Calculated properties

[HSE06 on r²SCAN+rVV10 geometries] Mg in place of Al paired with Hf in place of Al at the 180° domain wall on (21-30) in wurtzite AlN, an IDB* with a kink every 2½ cells, whose step moves those kinks, charge 0, defect at (0.333, 0.667, 0) and (-0.667, -0.333, 0) of the non-polar parent's cell, one defect per 82 Å² of wall (remark: not checked against measurements): binding energy to the wall (positive if they attract) = 0.049 eV, size of its energy difference between the two domains = 0.000 eV
[PBEsol on r²SCAN+rVV10 geometries] Ta_Ti at the 180° (100) domain wall in tetragonal BaTiO3, with a and b clamped to SrTiO3, charge +1, defect at (0.5, 0.5, 0.5) of the non-polar parent's cell, one defect per 65 Å² of wall (remark: not checked against measurements; uncorrected for its images' field, which can attract the wall): binding energy to the wall (positive if they attract) = 0.007 eV, size of its energy difference between the two domains = 0.000 eV